At the DFT-r2SCAN level, CaNb2O4 (Pbcm) shows a main Raman peak position of 442 cm-1, a % of total integrated Raman intensity in the dominant peak of 27, a Raman efficiency (strongest line) of 680 ×10⁻⁹ per cm per sr, a differential Raman cross section per unit volume summed over all lines of 2500 ×10⁻⁹ per cm per sr and a mean optical dielectric constant of 7.91.

At the r²SCAN+rVV10 and r²SCAN level, TlMgAsO4·6H2O (Pmn2_1) shows a main Raman peak position of 3251 cm-1, a % of total integrated Raman intensity in the dominant peak of 19, a Raman efficiency (strongest line) of 81 ×10⁻⁹ per cm per sr, a differential Raman cross section per unit volume summed over all lines of 430 ×10⁻⁹ per cm per sr and a mean optical dielectric constant of 2.63.

At the DFT-r2SCAN level, ZnGa4As4S (R3m) shows a main Raman peak position of 273 cm-1, a % of total integrated Raman intensity in the dominant peak of 22, a Raman efficiency (strongest line) of 1200 ×10⁻⁹ per cm per sr, a differential Raman cross section per unit volume summed over all lines of 5700 ×10⁻⁹ per cm per sr and a mean optical dielectric constant of 10.08.

According to DFT-r2SCAN, C15 CaRh2 has a main Raman peak position of 224 cm-1.

According to DFT-r2SCAN, Ag2AuPS4 (Fmm2) has a main Raman peak position of 408 cm-1, a % of total integrated Raman intensity in the dominant peak of 27, a Raman efficiency (strongest line) of 2900 ×10⁻⁹ per cm per sr, a differential Raman cross section per unit volume summed over all lines of 11000 ×10⁻⁹ per cm per sr and a mean optical dielectric constant of 6.89.

According to r²SCAN+rVV10 and r²SCAN, ordered Mg0.75Zn0.25Te (P-43m) has a main Raman peak position of 55 cm-1, a % of total integrated Raman intensity in the dominant peak of 59, a Raman efficiency (strongest line) of 55 ×10⁻⁹ per cm per sr, a differential Raman cross section per unit volume summed over all lines of 95 ×10⁻⁹ per cm per sr and a mean optical dielectric constant of 5.57.

At the DFT-r2SCAN level, NdZn5 (P6/mmm) shows a main Raman peak position of 140 cm-1.

According to DFT-r2SCAN, Y2Be2GeO7 (P-42_1m) has a main Raman peak position of 855 cm-1, a % of total integrated Raman intensity in the dominant peak of 31, a Raman efficiency (strongest line) of 53 ×10⁻⁹ per cm per sr, a differential Raman cross section per unit volume summed over all lines of 170 ×10⁻⁹ per cm per sr and a mean optical dielectric constant of 3.53.

According to DFT-r2SCAN, Ag2GaBS4 (I-4) has a main Raman peak position of 303 cm-1, a % of total integrated Raman intensity in the dominant peak of 40, a Raman efficiency (strongest line) of 1300 ×10⁻⁹ per cm per sr, a differential Raman cross section per unit volume summed over all lines of 3300 ×10⁻⁹ per cm per sr and a mean optical dielectric constant of 6.66.

At the DFT-r2SCAN level, BaZr2F10 (C2/c) shows a main Raman peak position of 607 cm-1, a % of total integrated Raman intensity in the dominant peak of 34, a Raman efficiency (strongest line) of 33 ×10⁻⁹ per cm per sr, a differential Raman cross section per unit volume summed over all lines of 97 ×10⁻⁹ per cm per sr and a mean optical dielectric constant of 2.32.

At the r²SCAN+rVV10 and r²SCAN level, IOF3 (P2_12_12_1) shows a main Raman peak position of 601 cm-1, a % of total integrated Raman intensity in the dominant peak of 22, a Raman efficiency (strongest line) of 400 ×10⁻⁹ per cm per sr, a differential Raman cross section per unit volume summed over all lines of 1800 ×10⁻⁹ per cm per sr and a mean optical dielectric constant of 2.96.

According to DFT-r2SCAN, orthorhombic CaZrO3 (Pnma) has a main Raman peak position of 435 cm-1, a % of total integrated Raman intensity in the dominant peak of 15, a Raman efficiency (strongest line) of 41 ×10⁻⁹ per cm per sr, a differential Raman cross section per unit volume summed over all lines of 280 ×10⁻⁹ per cm per sr and a mean optical dielectric constant of 4.27.

At the DFT-r2SCAN level, BaSi2O2N2 (Cmc2_1) shows a main Raman peak position of 415 cm-1, a % of total integrated Raman intensity in the dominant peak of 18, a Raman efficiency (strongest line) of 24 ×10⁻⁹ per cm per sr, a differential Raman cross section per unit volume summed over all lines of 130 ×10⁻⁹ per cm per sr and a mean optical dielectric constant of 3.59.

At the DFT-r2SCAN level, ZnCN2 (I-42d) shows a main Raman peak position of 1345 cm-1, a % of total integrated Raman intensity in the dominant peak of 56, a Raman efficiency (strongest line) of 210 ×10⁻⁹ per cm per sr, a differential Raman cross section per unit volume summed over all lines of 380 ×10⁻⁹ per cm per sr and a mean optical dielectric constant of 3.47.

At the DFT-r2SCAN level, ordered MgGeAs1.5P0.5 (C2) shows a main Raman peak position of 209 cm-1, a % of total integrated Raman intensity in the dominant peak of 21, a Raman efficiency (strongest line) of 1500 ×10⁻⁹ per cm per sr, a differential Raman cross section per unit volume summed over all lines of 7400 ×10⁻⁹ per cm per sr and a mean optical dielectric constant of 9.58.

According to DFT-r2SCAN, CaZn3O4 (Cm) has a main Raman peak position of 548 cm-1, a % of total integrated Raman intensity in the dominant peak of 23, a Raman efficiency (strongest line) of 39 ×10⁻⁹ per cm per sr, a differential Raman cross section per unit volume summed over all lines of 160 ×10⁻⁹ per cm per sr and a mean optical dielectric constant of 4.01.